Calculated properties

According to PET-MAD-S 1.6 (machine-learned potential), neutral Nb on the Cr site in cubic Nb₃Cr in Fm3̄m (32-atom cell, Nb-rich) has a defect formation energy of 0.17 eV.